1. Rh_4/m-ZrO2(-111) (clean surface), lowest heaped or upright form: r2SCAN+rVV10 closest Rh···Rh contact within the cluster 2.41 Å, shortest bond length to surface O 2.14 Å, Bader net charge on the supported cluster (positive = electron-deficient) 0.10 e, μ_spin(cluster), Hirshfeld 1.9 μB, adhesion energy of the cluster to the support, without cluster relaxation energy (positive = attractive) 5.67 eV